[r2SCAN + SOC] Sr3BN3 (space group No. 123), p-type carriers (remark: The undoped crystal's own electrons and holes change the coefficient by 10 μV/K or more up to 10¹⁸ per cm³ at 900 K, and the second set's often at heavier doping and lower temperature too. Those values hang on the gap, and on giving electrons and holes the same relaxation time. r2SCAN usually makes a gap too narrow. HSE06 gives these bands a gap of 1.30 eV): Seebeck coefficient (1e+18 cm⁻³ doping, 900 K) = 351 μV/K, Seebeck coefficient (1e+19 cm⁻³ doping, 900 K) = 488 μV/K, Seebeck coefficient (1e+20 cm⁻³ doping, 900 K) = 296 μV/K, Seebeck coefficient (1e+21 cm⁻³ doping, 900 K) = 110 μV/K
[r2SCAN + SOC] monoclinic InVO4 (space group No. 12), p-type carriers: Seebeck coefficient (1e+18 cm⁻³ doping, 900 K) = 819 μV/K, Seebeck coefficient (1e+19 cm⁻³ doping, 900 K) = 621 μV/K, Seebeck coefficient (1e+20 cm⁻³ doping, 900 K) = 423 μV/K, Seebeck coefficient (1e+21 cm⁻³ doping, 900 K) = 231 μV/K
[HSE06 + SOC] Ca2MgMoO6 (space group No. 14), p-type carriers (remark: The holes are so heavy that they may hop rather than move in bands, which the calculation assumes): Seebeck coefficient (1e+18 cm⁻³ doping, 900 K) = 937 μV/K, Seebeck coefficient (1e+19 cm⁻³ doping, 900 K) = 739 μV/K, Seebeck coefficient (1e+20 cm⁻³ doping, 900 K) = 541 μV/K, Seebeck coefficient (1e+21 cm⁻³ doping, 900 K) = 344 μV/K
[HSE06 + SOC] SiTeS (space group No. 14), conduction-band electrons: Seebeck coefficient (1e+18 cm⁻³ doping, 900 K) = -706 μV/K, Seebeck coefficient (1e+19 cm⁻³ doping, 900 K) = -508 μV/K, Seebeck coefficient (1e+20 cm⁻³ doping, 900 K) = -311 μV/K, Seebeck coefficient (1e+21 cm⁻³ doping, 900 K) = -128 μV/K
[r2SCAN + SOC] NiPdSi (space group P-62m), holes (remark: The undoped crystal's own electrons and holes change the coefficient by 10 μV/K or more up to 10²¹ per cm³ at 300 K, up to 10²¹ at 600 K and up to 10²¹ at 900 K, and the second set's often at heavier doping and lower temperature too. Those values hang on the overlap, and on giving electrons and holes the same relaxation time): Seebeck coefficient (1e+18 cm⁻³ doping, 900 K) = 23 μV/K, Seebeck coefficient (1e+19 cm⁻³ doping, 900 K) = 23 μV/K, Seebeck coefficient (1e+20 cm⁻³ doping, 900 K) = 23 μV/K, Seebeck coefficient (1e+21 cm⁻³ doping, 900 K) = 23 μV/K
[HSE06 + SOC] Y(NO3)3 (space group No. 14), p-type carriers (remark: The holes are so heavy that they may hop rather than move in bands, which the calculation assumes): Seebeck coefficient (1e+18 cm⁻³ doping, 900 K) = 827 μV/K, Seebeck coefficient (1e+19 cm⁻³ doping, 900 K) = 628 μV/K, Seebeck coefficient (1e+20 cm⁻³ doping, 900 K) = 430 μV/K, Seebeck coefficient (1e+21 cm⁻³ doping, 900 K) = 230 μV/K
[HSE06 + SOC] tetragonal As2O5, conduction-band electrons: Seebeck coefficient (1e+18 cm⁻³ doping, 900 K) = -515 μV/K, Seebeck coefficient (1e+19 cm⁻³ doping, 900 K) = -319 μV/K, Seebeck coefficient (1e+20 cm⁻³ doping, 900 K) = -141 μV/K
[HSE06 + SOC] Sr2La2O5 (space group No. 64), conduction-band electrons: Seebeck coefficient (1e+18 cm⁻³ doping, 900 K) = -673 μV/K, Seebeck coefficient (1e+19 cm⁻³ doping, 900 K) = -475 μV/K, Seebeck coefficient (1e+20 cm⁻³ doping, 900 K) = -279 μV/K, Seebeck coefficient (1e+21 cm⁻³ doping, 900 K) = -98 μV/K
[r2SCAN + SOC] Ca5Si2N6 (space group No. 12), conduction-band electrons: Seebeck coefficient (1e+18 cm⁻³ doping, 900 K) = -690 μV/K, Seebeck coefficient (1e+19 cm⁻³ doping, 900 K) = -492 μV/K, Seebeck coefficient (1e+20 cm⁻³ doping, 900 K) = -296 μV/K, Seebeck coefficient (1e+21 cm⁻³ doping, 900 K) = -114 μV/K
[r2SCAN + SOC] Cu2ZnSiSe4 (space group No. 121), conduction-band electrons (remark: The undoped crystal's own electrons and holes change the coefficient by 10 μV/K or more up to 10¹⁸ per cm³ at 900 K, and the second set's often at heavier doping and lower temperature too. Those values hang on the gap, and on giving electrons and holes the same relaxation time. r2SCAN usually makes a gap too narrow. HSE06 gives these bands a gap of 1.50 eV): Seebeck coefficient (1e+18 cm⁻³ doping, 900 K) = -382 μV/K, Seebeck coefficient (1e+19 cm⁻³ doping, 900 K) = -230 μV/K, Seebeck coefficient (1e+20 cm⁻³ doping, 900 K) = -133 μV/K
[r2SCAN + SOC] Rb4H4Te2O10·10H2O (space group No. 2), p-type carriers (remark: The holes are so heavy that they may hop rather than move in bands, which the calculation assumes): Seebeck coefficient (1e+18 cm⁻³ doping, 900 K) = 844 μV/K, Seebeck coefficient (1e+19 cm⁻³ doping, 900 K) = 646 μV/K, Seebeck coefficient (1e+20 cm⁻³ doping, 900 K) = 448 μV/K, Seebeck coefficient (1e+21 cm⁻³ doping, 900 K) = 251 μV/K
[r2SCAN + SOC] Ti3Ni4Bi2Sb2 (space group I-42m), holes (remark: The undoped crystal's own electrons and holes change the coefficient by 10 μV/K or more up to 10¹⁹ per cm³ at 600 K and up to 10²⁰ at 900 K, and the second set's often at heavier doping and lower temperature too. Those values, of which some even have their sign reversed, hang on the gap, and on giving electrons and holes the same relaxation time. HSE06 gives these bands a gap of 0.63 eV): Seebeck coefficient (1e+18 cm⁻³ doping, 900 K) = -21 μV/K, Seebeck coefficient (1e+19 cm⁻³ doping, 900 K) = 116 μV/K, Seebeck coefficient (1e+20 cm⁻³ doping, 900 K) = 305 μV/K, Seebeck coefficient (1e+21 cm⁻³ doping, 900 K) = 156 μV/K
[r2SCAN + SOC] tetragonal LiInO2, p-type carriers: Seebeck coefficient (1e+18 cm⁻³ doping, 900 K) = 842 μV/K, Seebeck coefficient (1e+19 cm⁻³ doping, 900 K) = 644 μV/K, Seebeck coefficient (1e+20 cm⁻³ doping, 900 K) = 447 μV/K, Seebeck coefficient (1e+21 cm⁻³ doping, 900 K) = 258 μV/K
[r2SCAN + SOC] PdSnS (space group No. 29), conduction-band electrons (remark: The undoped crystal's own electrons and holes change the coefficient by 10 μV/K or more up to 10¹⁸ per cm³ at 300 K, up to 10¹⁹ at 600 K and up to 10²⁰ at 900 K, and the second set's often at heavier doping and lower temperature too. Those values hang on the gap, and on giving electrons and holes the same relaxation time. r2SCAN usually makes a gap too narrow. HSE06 gives these bands a gap of 0.33 eV): Seebeck coefficient (1e+18 cm⁻³ doping, 900 K) = -66 μV/K, Seebeck coefficient (1e+19 cm⁻³ doping, 900 K) = -82 μV/K, Seebeck coefficient (1e+20 cm⁻³ doping, 900 K) = -169 μV/K, Seebeck coefficient (1e+21 cm⁻³ doping, 900 K) = -103 μV/K
[HSE06 + SOC] Y2GeO4(CO3) (space group No. 2), conduction-band electrons: Seebeck coefficient (1e+18 cm⁻³ doping, 900 K) = -590 μV/K, Seebeck coefficient (1e+19 cm⁻³ doping, 900 K) = -393 μV/K, Seebeck coefficient (1e+20 cm⁻³ doping, 900 K) = -208 μV/K, Seebeck coefficient (1e+21 cm⁻³ doping, 900 K) = -83 μV/K
[r2SCAN + SOC] glaserite-type K3HoV2O8, p-type carriers: Seebeck coefficient (1e+18 cm⁻³ doping, 900 K) = 854 μV/K, Seebeck coefficient (1e+19 cm⁻³ doping, 900 K) = 656 μV/K, Seebeck coefficient (1e+20 cm⁻³ doping, 900 K) = 458 μV/K, Seebeck coefficient (1e+21 cm⁻³ doping, 900 K) = 259 μV/K